Formula & Space group & Theory & Total magnetic moment per atom [Bohr magnetons per atom] \\
\hline
CaMgO2 & R-3m & DFT-r2SCAN & 0.00 \\
Zr2BS & R-3m & DFT-r2SCAN & 0.00 \\